Task: estimate the r²SCAN result for rhombohedral SrSiF6 (R-3).
Answer: high-frequency dielectric constant ε∞ (r2SCAN) 1.94

Q: What does r²SCAN give for trigonal W(N3)6 (P-3)?
A: The high-frequency dielectric constant ε∞ (r2SCAN) is 3.59.

Q: What does r²SCAN give for orthorhombic MgF2 (Pbca)?
A: The high-frequency dielectric constant ε∞ (r2SCAN) is 2.02.
In experiments on MgF2 (rutile, P42/mnm), the electronic permittivity is 1.9.

Task: estimate the r²SCAN result for Cu2BeGeS4 (I-42m).
Answer: high-frequency dielectric constant ε∞ (r2SCAN) 7.87

Q: What does r²SCAN give for Ca3WO6 (P21/c)?
A: The high-frequency dielectric constant ε∞ (r2SCAN) is 4.04.

Q: What does r²SCAN give for Mg8Zn3GeTe12 (P1)?
A: The high-frequency dielectric constant ε∞ (r2SCAN) is 6.10.

Q: What does r²SCAN give for orthorhombic Ca2NbO4Cl (Pbcm)?
A: The high-frequency dielectric constant ε∞ (r2SCAN) is 3.27.

Task: estimate the r²SCAN result for hexagonal Na6ZnS4 (P63mc).
Answer: high-frequency dielectric constant ε∞ (r2SCAN) 3.62

Task: estimate the r²SCAN result for orthorhombic Mg2HgSe3 (Cmc21).
Answer: high-frequency dielectric constant ε∞ (r2SCAN) 5.52

Task: estimate the r²SCAN result for hexagonal BaGe3O4 (P-62c).
Answer: high-frequency dielectric constant ε∞ (r2SCAN) 4.76

Task: estimate the r²SCAN result for trigonal Mg4HgSe5 (P3m1).
Answer: high-frequency dielectric constant ε∞ (r2SCAN) 5.20

Task: estimate the r²SCAN result for tetragonal Ga2SnTe (I-42d).
Answer: high-frequency dielectric constant ε∞ (r2SCAN) 16.24

Task: estimate the r²SCAN result for BeGeN2 (Pna21).
Answer: high-frequency dielectric constant ε∞ (r2SCAN) 4.90

Q: What does r²SCAN give for ScNbNi2Sn2 (R3m)?
A: The high-frequency dielectric constant ε∞ (r2SCAN) is 20.78.

Q: What does r²SCAN give for cubic K3BiTe3 (P213)?
A: The high-frequency dielectric constant ε∞ (r2SCAN) is 5.42.

Task: estimate the r²SCAN result for AlSiCN (P3m1).
Answer: high-frequency dielectric constant ε∞ (r2SCAN) 5.35

Q: What does r²SCAN give for tetragonal HgZn3Te4 (I-42m)?
A: The high-frequency dielectric constant ε∞ (r2SCAN) is 8.87.

Task: estimate the r²SCAN result for tetragonal CaTiO3 (I4/mcm).
Answer: high-frequency dielectric constant ε∞ (r2SCAN) 5.63
In experiments on CaTiO3 (Pnma), the electronic permittivity is 6 (300 K).

Q: What does r²SCAN give for hexagonal NaSrP (P-62m)?
A: The high-frequency dielectric constant ε∞ (r2SCAN) is 6.70.

Q: What does r²SCAN give for hexagonal Bi2Si3O9 (P63/m)?
A: The high-frequency dielectric constant ε∞ (r2SCAN) is 3.39.

Q: What does r²SCAN give for tetragonal Cu2GaBSe4 (I-4)?
A: The high-frequency dielectric constant ε∞ (r2SCAN) is 9.01.

Q: What does r²SCAN give for pyrite-type MgTe2?
A: The high-frequency dielectric constant ε∞ (r2SCAN) is 8.76.

Task: estimate the r²SCAN result for Y3IrO6 (R-3).
Answer: high-frequency dielectric constant ε∞ (r2SCAN) 4.65

Task: estimate the r²SCAN result for rhombohedral Ca3TeO6 (R-3).
Answer: high-frequency dielectric constant ε∞ (r2SCAN) 3.22

Q: What does r²SCAN give for tetragonal LiZn2AlSe4 (I-42m)?
A: The high-frequency dielectric constant ε∞ (r2SCAN) is 5.47.

Q: What does r²SCAN give for monoclinic Cu2MgSiTe3S (Cm)?
A: The high-frequency dielectric constant ε∞ (r2SCAN) is 8.49.

Q: What does r²SCAN give for triclinic Ag3Cu3P2S8 (P1)?
A: The high-frequency dielectric constant ε∞ (r2SCAN) is 7.51.

Q: What does r²SCAN give for monoclinic BiZn16Al15O16N16 (Cm)?
A: The high-frequency dielectric constant ε∞ (r2SCAN) is 4.39.

Q: What does r²SCAN give for orthorhombic Ga2GeO5 (Pnnm)?
A: The high-frequency dielectric constant ε∞ (r2SCAN) is 3.28.

Task: estimate the r²SCAN result for tetragonal HgZnS2 (I-42d).
Answer: high-frequency dielectric constant ε∞ (r2SCAN) 7.03

Task: estimate the r²SCAN result for orthorhombic AgMgGaSe3 (C2221).
Answer: high-frequency dielectric constant ε∞ (r2SCAN) 6.14

Task: estimate the r²SCAN result for rhombohedral CdZn4S5 (R3m).
Answer: high-frequency dielectric constant ε∞ (r2SCAN) 5.48
Experimentally, Cd0.2Zn0.8S (alloy) has an electronic permittivity of 5.1 (infrared reflection).